Simulation summary

crystal & symmetry & system & theory & remark & result \\
\hline
BN & F$\bar{4}$3m & Al incorporated on the B sublattice & DD-RSH-CAM & - & nearest-neighbour distance d$_{NN}$ of Al (neighbour: N), charge 0 1.75 Å; off-center distance of the Al dopant, charge state 0 0.00 Å \\
Si2CN4 & Aea2 & Al on Si's site & HSE06 hybrid DFT & - & nearest-neighbour distance d$_{NN}$ of Al (neighbour: N), charge +1 1.80 Å; off-center distance of the Al dopant, charge state +1 0.05 Å; nearest-neighbour distance d$_{NN}$ of Al (neighbour: N), charge 0 1.80 Å; off-center distance of the Al dopant, charge state 0 0.03 Å; nearest-neighbour distance d$_{NN}$ of Al (neighbour: N), charge -1 1.80 Å; off-center distance of the Al dopant, charge state -1 0.07 Å \\
β-Si$_{3}$N$_{4}$ & - & Al interstitial & HSE06 hybrid DFT & the guest may have taken a host atom's site & nearest-neighbour distance d$_{NN}$ of Al (neighbour: N), charge 0 1.76 Å; nearest-neighbour distance d$_{NN}$ of Al (neighbour: N), charge -1 1.78 Å \\